First-principles data

- hexagonal SnAl₃IrY₃Ge [P6̄], uniaxially strained by +1.5% along [112̄0]: SOGGA average DOS within approximately ±0.2 eV of the Fermi level 0.270 states/eV per atom